Calculations on an S atom (in C6H13S; bonded to C, and to 3 Mo of the surface) of reacted HexSH (split into C6H13S (on Mo) and H (on Mo)) on 0.5 ML O(3-fold hollow)/Mo(110)-(2×1) (surface coverage 0.89 nm⁻²) with PBEsol ΔSCF on r2SCAN+rVV10 geometries (remark: its lab check passed, but had no case like this; other products may be lower) yield a S 2p3/2 binding energy (referenced to the Fermi level, calibrated to one measured line) of 162.41 eV. With HSE06 ΔSCF on r2SCAN+rVV10 geometries, we obtain for an S atom (bonded to H and C, and to Hf of the surface; donating an H bond to O) of intact adsorbed EtSH on pristine (-111) facet of m-HfO2 (surface coverage 0.76 nm⁻²) (remark: its lab check passed, but had no case like this; at best metastable, as a reacted form is lower) a S 2p3/2 BE (vs. E_vac of the adsorbate-free surface, one-point calibration to experiment) of 168.45 eV. With r2SCAN ΔSCF on r2SCAN+rVV10 geometries, we obtain for an S atom (bonded to H and C, and to Si of the surface) of intact adsorbed BuSH on dried amorphous SiO2 surface with strained, exposed Si and a free OH density of 1.4 nm⁻² (surface coverage 0.69 nm⁻²) (remark: its lab check passed, but had no case like this; one small patch, and a learned potential made the glass; the surface is metastable, as it has a lower form) a S 2p3/2 BE (vs. E_vac of the adsorbate-free surface, one-point calibration to experiment) of 170.81 eV. Calculations on an S atom (in a molecule with no bond to the surface; bonded to 3 F) of intact adsorbed SF4 on non-crystalline Al2O3 carrying 7.2 OH per nm² of surface (surface coverage 0.90 nm⁻²) with r2SCAN ΔSCF on r2SCAN+rVV10 geometries (remark: its lab check passed, but had no case like this; one small patch, and a learned potential made the glass; the surface is metastable, as it has a lower form; partly dissociated, with a bond stretched by over 18%; at best metastable, as a reacted form is lower; less sure, as electrons probably drifted into a level that the hole pulls down; a charge-transfer final state, so the main line may lie higher) yield a S 2p3/2 BE (vs. E_vac of the adsorbate-free surface, one-point calibration to experiment) of 176.53 eV. With PBEsol ΔSCF on r2SCAN+rVV10 geometries, we obtain for an S atom (bonded to H and C, and to Ir of the surface) of intact adsorbed MeSH on (2×2) phase of fcc-site O on Ir(111) at 1/4 ML coverage (surface coverage 0.98 nm⁻²) (remark: its lab check passed, but had no case like this) a S 2p3/2 binding energy (referenced to the Fermi level, calibrated to one measured line) of 163.61 eV.